DFT results

DFT (PBEsol) run on La2AgAl7 (P4mm, tetragonal), gallium-on-aluminum substitution (site 4 of 5), sublattice concentration 1/28 finished: electronic density of states near the Fermi level (within about 0.4 eV) = 0.390 states/eV per atom
r2SCAN meta-GGA run on Co4Pt5Zn (P4/mmm), (110) surface, 7.6 Å film finished: γ_surf = 2.04 J/m²
DFT-LDA run on TiV2Cr (P4/mmm, tetragonal), (110) slab, 4.1 Å thin film finished: WF = 4.62 eV
HSE06 hybrid DFT run on BaNiGa2 (Cmcm, orthorhombic), copper-on-nickel substitution, sublattice concentration 1/8 finished: ΔE_sub = 0.32 eV
PET-OMat-S (machine-learned potential) run on Pu2O2S (plutonium(III) oxysulfide) (P-3m1, trigonal), nitrogen-on-sulfur substitution, sublattice concentration 1/6 finished: ΔE_sub = 2.10 eV
rev-vdW-DF2 run on Sc4Se3S3 (C2/m, monoclinic) finished: average volume per atom = 22.4 Å^3/atom
HSE06 hybrid DFT run on Rb2KTlI4 (P2/m), neutral Tl vacancy, 32-atom cell (remark: doubtful: the k-mesh, or the interpolation on it, may be too coarse) finished: theoretical widest band gap in the vicinity of the Fermi level = 4.077 eV
HSE06 hybrid DFT run on SrCa2Te3 (Immm, orthorhombic), (010) slab, 12.8 Å thin film finished: CBM depth below vacuum = 2.51 eV